DFT results

Q: What does DFT (PBE) give for the (110) surface of orthorhombic tridymite (SiO2) in C2221 (13.2 Å film)?
A: The computed band gap is 1.6 eV.
When bulk SiO2 (phase not stated) is measured, the band gap is 9.0 eV (indirect).